DFT results

| Compound | System | Method | Remark | Isotropic ⁶⁹Ga hyperfine coupling a [MHz] | Axial ⁶⁹Ga hyperfine coupling b (A∥ = a + 2b) [MHz] |
|---|---|---|---|---|---|
| gallium nitride | germanium at the gallium position complexed with a gallium monovacancy, charge +1, spin 3/2, about C1 symmetry, nucleus: Ga with 4 N at 1.93 to 1.94 Å, 1.93 Å from the atom with the most spin | r2SCAN on HSE06 geometries | the ground state is unsure; the isotropic part lacks core polarization; in a test radical the isotropic part was over 25% off the all-electron value | -36.4 | -0.35 |